Computed values

Crystal & Case & Functional & Remark & Reaction barrier measured from the adsorbed reactant [eV] \\
\hline
dissociation of adsorbed CH3CH2I into adsorbed CH2CH2I and H on PF3-precovered Ru(0001) (2.9 PF3 per nm²) & 1.02 nm² of surface per periodic cell & r2SCAN+rVV10//rev-vdW-DF2 & the same calculation in rev-vdW-DF2 missed its lab check on clean surfaces' barriers & 0.87 \\